Calculated properties

When Nb11Os in Immm, no. 71 (under 6 GPa pressure) is calculated with MACE-MPA-0 (machine-learned potential) (remark: without LO-TO splitting), the highest Γ-point phonon frequency is 244 cm^-1.
We ran rVV10 on Sn2STe3 in P-3m1, no. 164 and found that its average volume per atom is 31.5 Å3/atom.
When Nb8Ga in Fmmm is calculated with HSE06, the calculated energy band gap is 0.00 eV.
We ran PBEsol on TaIrRhZn in I-4m2, no. 119 (uniaxial strain ∥ [001]: -0.75%) (remark: without LO-TO splitting) and found that its highest Γ-point phonon frequency is 204 cm^-1.
We ran r2SCAN on KNCO in R3m, no. 160 (remark: without LO-TO splitting) and found that its highest Γ-point phonon frequency is 2267 cm^-1.
We ran MS-B86bl on Sr6Al4As5P3 in P1, no. 1 and found that its electron band mass is 0.68 mₑ.
When Cs2CoS2F in P-3m1, no. 164 (uniaxial strain ∥ [0001]: +1.5%) is calculated with r2SCAN, the cell parameter a is 3.663 angstrom, the unit-cell parameter c is 11.52 angstrom, the density is 5.062 g/cc, the average nearest-neighbor distance is 2.645 angstrom, the shortest center-to-vertex distance in the F coordination polyhedron is 2.914 angstrom and the distance from fluorine to the furthest atom in its first coordination sphere is 2.914 angstrom.
Measurements on unstrained ZnTiO3 (R-3) find a band gap of 3.1 eV. We ran HSEsol on ZnTiO3 in P-1 (+2% biaxial strain in the (001) plane) and found that its calculated minimum direct band gap is 4.934 eV.